DFT results

crystal; space group; case; functional; remark; result
interstitial H in amorphous In-Ga-Zn oxide (In:Ga:Zn = 1:1:2); -; mean over samples; HSE06; "a learned potential made the glass; not checked against measurements; the RPA puts such levels lower in energy; some of its traps are shallow in r2SCAN, and may ionise in a larger cell"; EC − ε(+1/-1) with each charge state at its lowest-energy site -0.49 eV
beta-Ga2O3; C2/m; Mg on Ga's site next to a vacancy of O, charge +1, on the O site with 4 Ga at 1.87 to 2.08 Å and the Ga site with 6 O at 1.94 to 2.08 Å, atom: Ga with 5 O at 1.86 to 2.05 Å, 2.3 Å from the defect; HSE06 ΔSCF on r2SCAN geometries; such values missed their lab check, which had only other elements; "Ga 2p binding energy shift with respect to the corresponding site in the pristine bulk 0.66 eV; ΔEB(Ga 2p) relative to the perfect-crystal Ga site average 0.62 eV"
CF2 on an a-Al2O3 slab with a surface density of 7.2 F per nm²; -; adsorbed without dissociation, 0.90/nm²; ωB97M-V//r2SCAN+rVV10; "not checked against measurements; one small patch, and a learned potential made the glass; the surface is metastable, as it has a lower form; at best metastable, as a reacted form is lower in r2SCAN+rVV10"; adsorption energy E_ads (negative = exothermic) -1.00 eV
the reaction CHCCH* → CHC* + CH* on Cu(111); -; -; RPBE//rev-vdW-DF2; not checked against measurements; reaction energy with each species adsorbed separately 1.11 eV
the gas-phase ion-pair formation e⁻ + CH2FCN → CHFCN⁺ + H⁻ + e⁻; -; parent molecule: fluoroacetonitrile; B2GP-PLYP-D3(BJ)//ωB97X-D3(BJ); not checked against measurements; thermodynamic threshold (T = 0 K) 13.14 eV
RuO4 adsorbed on Ru(10-11); -; -; r2SCAN+rVV10//rev-vdW-DF2; "the same calculation in rev-vdW-DF2 missed its lab check on binding energies; some starts fell apart, so it may be short-lived"; "Gibbs adsorption energy within the harmonic approximation at 200 °C and 10 Pa -5.75 eV; Gibbs adsorption energy within the harmonic approximation at 300 °C and 10 Pa -5.50 eV; Gibbs adsorption energy within the harmonic approximation at 400 °C and 10 Pa -5.24 eV"
H/Si(111) at a coverage of one H on every top-layer Si atom; -; etch step (*Si)3Si• + BCl3(g) → (*Si)3SiCl + BCl2(g) (the dangling bond taking Cl from BCl3), cell area 1.15 nm²; RPBE//r2SCAN+rVV10; "not checked against measurements; a state is metallic, and so sensitive to the k-mesh"; initial-state adsorption energy Ead (negative for binding) 0.33 eV
polar orthorhombic ZrO2 (space group Pca2₁); -; (001) film, biaxial strain ε = -1%, uniform switching, oxygen passing through the cation planes via the Pbcm structure; PBEsol; "the same calculation in r2SCAN+rVV10 missed its lab check; real films switch at far lower fields"; "intrinsic switching field from the maximum slope of the energy path, forward 14.9 MV/cm; backward intrinsic coercive field (maximum-slope estimate from the switching path) 14.8 MV/cm"
a-Si3N4 with an areal density of 4.3 per nm² for NH2 and 4.3 per nm² for NH; -; "Mo(CO)6 adsorbed on a full inhibitor layer of pivalic acid (bound by tBuCOOH + NH2* → C5H9O2* + NH3; 3.4 per nm²), less one molecule per cell,, surface cell area 1.16 nm², p = 10 Pa"; transition-state theory on r2SCAN+rVV10; "not checked against measurements; one patch of a glass that a learned potential made; the slab has a lower form; with estimated vibrations"; log₁₀ of the equilibrium fractional surface coverage of the undissociated molecule at 250 °C, reactions excluded -7.8
gas-phase reaction HfF2 → HfF + F; -; -; a collision-limit estimate on CCSD(T)//PBE0-D3(BJ); "not checked against measurements; spin-orbit coupling is treated only roughly"; "log10 of an upper bound on the high-pressure rate constant in s⁻¹ at 200 °C -57.4; log10 of an upper bound on the high-pressure rate constant in s⁻¹ at 300 °C -44.6; log10 of an upper bound on the high-pressure rate constant in s⁻¹ at 400 °C -35.5"
amorphous multicomponent oxide with In, Ga and Zn cations in a mole ratio of 1:1:4; -; "O atom (bonded to 1 Ga and 3 Zn; 3.85 Å from the defect) at an O vacancy (charge 0; the missing O was bonded to 1 In, 1 Ga and 1 Zn; nearest metals In at 1.9 Å, Zn at 2.0 Å, Ga at 2.0 Å, Zn at 3.2 Å and Zn at 3.3 Å)"; r2SCAN; "such values missed their lab check; a learned potential made the glass; it may ionize in a larger cell"; "nuclear quadrupole coupling constant C_Q of ¹⁷O 1.35 MHz; η (EFG) 0.86"
Σ85 (11 7 0)[001] symmetric tilt grain boundary in bcc Mo; -; -; LAK + Landauer transport; the same calculation in r2SCAN missed its lab check; "areal resistance 0.838 fΩ m²; average electron reflection coefficient 49.1 %; Landauer conductance per unit cross-sectional area 0.5856 ×10¹⁵ S/m²"
gaseous cyclo[CH(SiH3)CHCHCHCH]; -; 10 Pa in 100 Pa of N2; unimolecular rate theory on r2SCAN-D4//PBE0-D3(BJ); "the same calculation in ωB97M-V missed its lab check on main-group rates; faster routes may be missing"; "common logarithm of the upper bound to the total one-step unimolecular thermal decomposition rate in s⁻¹ at 100 °C -18.9; common logarithm of the upper bound to the total one-step unimolecular thermal decomposition rate in s⁻¹ at 200 °C -11.0; common logarithm of the upper bound to the total one-step unimolecular thermal decomposition rate in s⁻¹ at 300 °C -5.8; common logarithm of the upper bound to the total one-step unimolecular thermal decomposition rate in s⁻¹ at 400 °C -2.2; lower-limit temperature for total one-step unimolecular decomposition at 0.01 s⁻¹ 405 °C"
a-SiO2 (4.1 OH/nm²); -; "reaction O-[C3H9Si]* + Hf(MeCp)2Me(OMe) → O-Hf(MeCp)2(OMe)* + [C3H9Si]Me (Hf(MeCp)2Me(OMe) = methoxo(methyl)bis(methylcyclopentadienyl)hafnium) at a full inhibitor layer of (dimethylamino)trimethylsilane (bound by SiMe3(NMe2) + H* → SiC3H9* + C2H7N; 2.8 per nm²), surface cell area 1.45 nm²"; HSE06-D3(BJ)//r2SCAN+rVV10; "not checked against measurements; from a constrained structure, not a true saddle; one patch of a glass that a learned potential made; the slab has a lower form"; "saddle-point energy relative to the isolated reactants 3.18 eV; activation barrier from the adsorbed state 3.96 eV"
W; Im-3m; step along [1-10] on the (110) surface, unreconstructed, one layer high, from the vicinal (3 3 -2) surface with terraces 4.7 Å wide; PBEsol; -; "E_step(unrelaxed) − E_step(relaxed) per step period 452 meV; broken-bond count per step-edge repeat length (terrace contribution subtracted, neighbour cut-off 3.28 Å) 4; periodicity L along the step direction 4.46 angstrom; step height 2.23 angstrom"
bare cubic TaN(100), distorted; -; MoO2Cl2 adsorbed, surface cell area 1.54 nm²; RPBE//r2SCAN+rVV10; "not checked against measurements; its electronic state is in doubt; the ideal slab's distortion is peculiar to this cell"; adsorption energy for molecular (undissociated) adsorption, negative if favourable -4.03 eV
SiO2 film on the Si(110) substrate in model 2; -; "Si atom (bonded to 4 Si at 2.35 to 2.36 Å; 9.5 Å into the Si from the interface) in a stack"; HSE06 ΔSCF; "atoms' shifts narrowly missed their lab check; one small model of the interface; the frozen core made Si's shifts 12% too large in test molecules"; core-level shift (CLS) of Si 2p from its mean binding energy at interior sites of the silicon layer 0.01 eV
Ni3Al; Pm-3m, cubic; B trapped at a vacancy of Al, B–Ni coordination number 8, E_f(V_Al) included, reference states: rhombohedral α-B and elemental Al; r2SCAN; "not checked against measurements; run without spin, though r2SCAN would give the crystal moments"; solution energy without ZPE correction 2.50 eV
zinc-blende BP; F-43m; interstitial N; r2SCAN; -; "Bader charge on N for defect charge state q = +1 -2.31 e; Bader charge on N for defect charge state q = -1 -2.09 e"
low-density non-crystalline InGaZnO4 (mass density 5.53 g/cm³); -; "In atom (bonded to 7 O; to 6 O without the defect; 3.11 Å from the defect) at interstitial H (charge +1; as a hydroxyl; nearest metals Zn at 2.5 Å, In at 2.6 Å, In at 2.6 Å, In at 2.7 Å and Ga at 2.9 Å)"; HSE06 on r2SCAN geometries; "such values missed their lab check, which had only other elements; a learned potential made the glass"; ¹¹⁵In NMR quadrupolar coupling parameter C_Q 227 MHz
cuprite Cu2O; -; As substitutional on O (As_O); G₀W₀@r2SCAN + r2SCAN relaxation energies; "spin-orbit coupling matters here, and is left out; the carriers probably lie mostly on the host's atoms; not converged with the cell's size; not checked against measurements"; (0/-1) acceptor level above the valence band 0.89 eV
MoSi2-type Au2Al; -; crystal structure from r2SCAN; LAK + Boltzmann transport with a constant mean free path; "the same calculation in r2SCAN missed its lab check; the lattice has imaginary phonons at 295 K in one or more functionals"; "initial slope dρ_H/dB of the ordinary Hall resistivity for B ∥ a at 295 K (negative if electron-like) 1.77 ×10⁻¹⁰ m³/C; low-field ordinary Hall coefficient RH at 295 K for B ∥ c 1.51 ×10⁻¹⁰ m³/C; 295 K ordinary Hall coeff. (low field, avg. over directions, − for electrons, + for holes) 1.68 ×10⁻¹⁰ m³/C"
AlH(CH3)2 + SiH2Cl2 → AlH2(CH3) + SiHCl2CH3 ligand-exchange transition state in the gas phase; -; reaction path with 2S+1 = 1; ωB97X-D3(BJ); -; "distance between the Al and C atoms of the bond being broken 2.09 angstrom; bond order (Mayer) of the Al–C bond undergoing cleavage 0.60; distance between the Si and H atoms of the bond being broken 1.60 angstrom; bond order (Mayer) of the Si–H bond undergoing cleavage 0.53; forming Al–H bond length 1.70 angstrom; MBO(Al···H) for the bond being formed 0.38"
prereaction complex for gas-phase formation of MoO2(CH3O)Br and HBr from MoO2Br2 and CH3OH by protonolysis; -; in the singlet electronic state; ωB97X-D3(BJ); -; "relative entropy at 298 K and 1 bar (vs. separated reactants) -152.1 J/(mol K); net charge of the first reactant fragment from Hirshfeld population analysis -0.14 e"